{"compound": "hydroxylated α-cristobalite SiO2(101) (single silanols, 4.9 OH/nm²)", "system": "band of the symmetric Hf-Cl stretch of Cl bonded to Hf (one mode per cell) at the reacting site after the step Zn-O-H* + HfCl4 → Zn-O-HfCl3* + HCl (earlier: ZnMe2 binds at O-H and loses Me as CH4, then H2O replaces the grafted group's Me with OH, releasing CH4), simulation cell of 1.6 nm²", "method": "r²SCAN+rVV10", "remark": "not checked against measurements; the product may have lower forms; less sure, as it couples to atoms that were held", "infrared intensity (per cell, field normal to the surface) [km/mol]": 0.6}